{"formula": "fragmentation of adsorbed CH2NCHCH into CHCHN and CH2 adspecies on Al-terminated Ni2Al3(10-11)", "xc": "rev-vdW-DF2", "nitrogen-carbon distance in the activated complex (bond being broken) [Å]": 2.11, "magnitude of the imaginary vibrational wavenumber at the saddle point, slab kept rigid [cm-1]": 404, "q_Bader(ads) at the TS [e]": -2.88, "ZPE correction to Ea,fwd [eV]": -0.13}